## Sr6GaN5 in P63/mcm
optB88-vdW results
effective mass of electrons: 0.35 m_0

## LaAs3O8 in Cm
LAK results
effective mass of electrons: 1.36 m_0